Formula  Symmetry  Case  Method  Surface energy per unit area [J/m^2]
Heusler HfNi2Sn(110) slab  -  8.8 Å film  SevenNet-0 (machine-learned potential)  0.90
Pd-Cu compound Pd8Cu  I4/mmm, tetragonal  (110) surface plane, 17.3 Å film  PET-OMat-S (machine-learned potential)  1.45